{"formula": "ScYNiSiO6", "sg": "R3", "xc": "PBEsol", "bulk modulus K [GPa]": 184}
{"formula": "BaN6", "sg": "Fddd", "lab value": "BaN6 (P21/m): bulk modulus 42 GPa", "xc": "PBEsol", "bulk modulus K [GPa]": 33}
{"formula": "Ag2InScO4", "sg": "P-3m1", "xc": "PBEsol", "bulk modulus K [GPa]": 131}
{"formula": "SnSi7", "sg": "R3", "xc": "PET-OMAD-S (machine-learned potential)", "bulk modulus K [GPa]": 70}
{"formula": "AsFCl2", "sg": "Cm", "xc": "rVV10", "bulk modulus K [GPa]": 11}
{"formula": "InGa2Al2N5", "sg": "Cm", "xc": "PET-MAD-S 1.6 (machine-learned potential)", "bulk modulus K [GPa]": 187}
{"formula": "InAu2Pd", "sg": "P4/mmm", "xc": "PBEsol", "bulk modulus K [GPa]": 156}
{"formula": "SnMg4S3Se2", "sg": "Imm2", "xc": "PBEsol", "bulk modulus K [GPa]": 67}
{"formula": "Pd6YSi", "sg": "P4/mmm", "xc": "PBEsol", "bulk modulus K [GPa]": 169}
{"formula": "BiAgPb", "sg": "P63mc", "xc": "HSE06", "bulk modulus K [GPa]": 46}
{"formula": "Cd3PbS4", "sg": "I-42m", "xc": "PBEsol", "bulk modulus K [GPa]": 54}
{"formula": "La2Rh3Ni", "sg": "R-3m", "xc": "MACE-MPA-0 (machine-learned potential)", "bulk modulus K [GPa]": 122}
{"formula": "WZrN", "sg": "P31m", "xc": "MACE-MPA-0 (machine-learned potential)", "bulk modulus K [GPa]": 182}
{"formula": "RhBaSi2", "sg": "R-3m", "xc": "PET-OMAD-S (machine-learned potential)", "bulk modulus K [GPa]": 83}
{"formula": "TaNbRh2In", "sg": "Cmcm", "xc": "HSE06", "bulk modulus K [GPa]": 179}
{"formula": "PtTiSr", "sg": "P4/nmm", "xc": "HSE06", "bulk modulus K [GPa]": 46}
{"formula": "AlZn2AgSe2S2", "sg": "Fmm2", "xc": "PET-MAD-S 1.6 (machine-learned potential)", "bulk modulus K [GPa]": 63}
{"formula": "Co3Ru3MoTi", "sg": "P4mm", "xc": "PBEsol", "bulk modulus K [GPa]": 279}
{"formula": "V2Ta2CN", "sg": "Imm2", "xc": "PBEsol", "bulk modulus K [GPa]": 224}
{"formula": "CdAuBaGe2", "sg": "I-4m2", "xc": "PET-OMat-S (machine-learned potential)", "bulk modulus K [GPa]": 54}
{"formula": "Al2Ru3Mo", "sg": "P4/mmm", "xc": "PBEsol", "bulk modulus K [GPa]": 243}
{"formula": "ZnAgSc2", "sg": "P4/mmm", "xc": "PET-MAD-S 1.6 (machine-learned potential)", "bulk modulus K [GPa]": 77}
{"formula": "La2InTe", "sg": "Cmcm", "xc": "PBEsol", "bulk modulus K [GPa]": 56}
{"formula": "AlZn3La", "sg": "I4mm", "xc": "MACE-MPA-0 (machine-learned potential)", "bulk modulus K [GPa]": 67}
{"formula": "CaZrPd2", "sg": "P4/mmm", "xc": "SevenNet-l3i5 (machine-learned potential)", "bulk modulus K [GPa]": 83}
{"formula": "GaHg2CuTe4", "sg": "I-42m", "xc": "PET-OMat-S (machine-learned potential)", "bulk modulus K [GPa]": 39}
{"formula": "Pd2AuIn3", "sg": "P-3m1", "xc": "PBEsol", "bulk modulus K [GPa]": 118}
{"formula": "Al2CO", "sg": "R-3m", "xc": "MACE-MPA-0 (machine-learned potential)", "bulk modulus K [GPa]": 182}
{"formula": "InZn2Ca", "sg": "Fm-3m", "xc": "PBEsol", "bulk modulus K [GPa]": 52}
{"formula": "Pd2NiSc9", "sg": "Immm", "xc": "PET-OMat-S (machine-learned potential)", "bulk modulus K [GPa]": 62}
{"formula": "MgCa2PAs", "sg": "Cmc21", "xc": "PET-OMat-S (machine-learned potential)", "bulk modulus K [GPa]": 46}
{"formula": "PtGe2", "sg": "Fm-3m", "xc": "PBEsol", "bulk modulus K [GPa]": 131}